Computed values

We ran optB88-vdW on bcc Na and found that its longitudinal sound velocity is 3.31 km s⁻¹, its transverse speed of sound is 1.61 km s⁻¹ and its Debye temp. is 150 K. In experiments on it, the longitudinal speed of sound is 3310 m/s, or 3.31 km/s (bcc), the transverse speed of sound is 1.7 km/s (293 K) and the Debye temperature is 160 K (average value).
We ran MS2 on B6P [R-3m] and found that its longitudinal sound velocity is 13.7 km s⁻¹, its transverse speed of sound is 8.90 km s⁻¹ and its Debye temp. is 1416 K. Experiment gives it a Debye temperature of 1160 K (boron carbide type, from elastic constants, sound velocities).